{"formula": "LiCaHg2", "sg": "Fm-3m", "xc": "r2SCAN", "crystal density [g/cm3]": 8.07, "energy relative to the most stable decomposition products [meV/atom]": 41, "cohesive energy Ec [eV atom⁻¹]": 1.60, "N(EF) [per eV per atom]": 0.56}
{"formula": "BaCd2Pb2", "sg": "I4/mmm", "xc": "r2SCAN", "crystal density [g/cm3]": 8.14, "energy relative to the most stable decomposition products [meV/atom]": 31, "cohesive energy Ec [eV atom⁻¹]": 2.35, "N(EF) [per eV per atom]": 0.52}